Computed values

* La2NbVO8 (I-4m2): PBEsol atomic volume 15.6 Å3/atom